Computed values

Compound; Symmetry; System; Functional; Remark; Result
CoPdOTe; R3m, no. 160; -; PBEsol+U; -; "average DOS within approximately ±0.2 eV of the Fermi level 0.465 states/eV per atom; mean carrier speed at the Fermi energy 4.966 10⁵ m/s; spin polarisation in the vicinity of the Fermi level -31.54 %; largest atomic spin magnetic moment 2.504 μ_B"
Ti₂Ta₄N₃; C2/m, no. 12; -; DFT (LDA); -; average DOS within approximately ±0.2 eV of the Fermi level 0.319 states/eV per atom
CrZrN₂; P3̄m1, no. 164; -; DFT-PBE; not the ground state; "average DOS within approximately ±0.2 eV of the Fermi level 0.322 states/eV per atom; spin polarisation in the vicinity of the Fermi level 40.26 %; largest atomic spin magnetic moment 2.071 μ_B"
WTiCN; R3m, no. 160; at 6 GPa; DFT-PBE; -; "average DOS within approximately ±0.2 eV of the Fermi level 0.333 states/eV per atom; mean carrier speed at the Fermi energy 6.252 10⁵ m/s"